When NaYIn2Cl6 (space group R3) is calculated with DFT (PBEsol), the lowest optical phonon at the zone centre (negative if imaginary) is 41.46 cm⁻¹, the mean electronic relative permittivity is 3.620, the long-wavelength refractive index (mean over directions) is 1.903 and the birefringence (extraordinary less ordinary index) is -0.028.
When delafossite CuYO2 (space group R-3m, No. 166) (+1% uniaxial deformation along [11-20]) is calculated with optB88-vdW, the theoretical smallest direct gap is 2.833 eV.
When CrB-type YSi (space group Cmcm) (-1.5% biaxial strain in the (100) plane) is calculated with DFT (PBEsol), the volume is 20.6 Å³ per atom.
When tetragonal ScGeS (space group P4/nmm, No. 129) is calculated with HSE06 hybrid DFT, the density of states within about 0.2 eV of the Fermi level is 0.258 states/eV per atom.